compound & space group & system & theory & surface energy [J/m²] \\
\hline
o-hafnium(IV) oxide(110) & Pca2$_1$, no. 29 & 7.2 Å thick film & r²SCAN & 1.7 \\